Simulation summary

PtRh2Ru3 (P3m1) (under biaxial strain of -3% in the (0001) plane, other dimensions fixed) was studied in LDA, where its DOS at EF equals 1.082 states/eV per atom and its average in-plane stress (tensile positive) equals -28.82 GPa.

Within r²SCAN, Bi2NaSb2Sc (Amm2) (remark: doubtful) is found to have a DOS at EF of 0.428 states/eV per atom.